Computed values

According to EAM (force field), Mg2Au3Ag4 (space group C2/m) (at 10 GPa) has an atomic volume of 16.4 Å³/atom.
At the MS0 level, HfW2S8 (space group No. 164) (remark: doubtful: it includes the strain energy of another functional's geometry) shows a formation energy per atom of -0.44 eV per atom.
At the DFT (r2SCAN) level, V3NbFe2 (space group P4/mmm) (remark: doubtful) shows an incompressibility of 126 GPa.
According to MS1, Hf2ZrN (space group No. 65) has a computed bandgap energy of 0.00 eV.
At the DFT (r2SCAN) level, CaTiGe2O7 (space group C2) (+1% biaxial strain in the (001) plane, other dimensions held) shows a computed minimum vertical band gap of 3.553 eV.
At the PET-OMat-S (machine-learned potential) level, W2Fe3Sb (space group No. 194) shows an elastic constant C44 of 65.80 GPa, a Poisson's ratio (Hill) of 0.334, a v_L (polycrystal) of 4.869 km s⁻¹, a polycrystalline shear wave velocity of 2.429 km s⁻¹ and a Debye temperature from elastic wave velocities of 338.2 K.
According to hybrid DFT (HSE06), RbMg4Bi3 (space group No. 123) has a computed bandgap energy of 1.03 eV.
According to SevenNet-l3i5 (machine-learned potential), a nanosheet of AgF (-2% biaxial strain in its plane) has a total energy per atom referenced to zero strain of 6.824 meV per atom and an avg. in-plane σ_2D (tension > 0) of -1.647 N/m.
At the DFT-PBEsol level, Ac2OH4 (space group No. 166) shows a Debye temperature from elastic wave velocities of 282.4 K.
At the hybrid DFT (HSE06) level, BaLaBS4 (space group No. 12) shows an average of the 3 shortest interatomic distances from the La site of 2.885 Å.
At the AM05 level, NiRuF6 (space group P312) (-2% uniaxial strain along [1-100]) shows a net magnetization of 0.50 Bohr magnetons per atom.
At the DFT (LDA) level, Ru3Ir2Co2 (space group No. 166) shows an electronic density of states near the Fermi level (within about 0.2 eV) of 1.264 states/eV per atom, a spin polarisation near the Fermi level of -10.02 % and a highest spin moment of any atom of 1.272 μ_B.
According to r2SCAN+rVV10, HfNi4Cd (space group No. 216) has a formation energy per atom of -0.35 eV per atom.
At the PET-OMat-S (machine-learned potential) level, La3Ag3Sb4 (space group No. 220) (remark: without LO-TO splitting) shows a maximum zone-center phonon frequency (no LO-TO splitting) of 159 1/cm.
According to PET-MAD-S 1.6 (machine-learned potential), Pb2CdSnS4 (space group P4/mmm) has an atomic volume of 24.8 Å³/atom.
According to HSE12, VGe2 (space group No. 180) has a computed bandgap energy of 0.00 eV.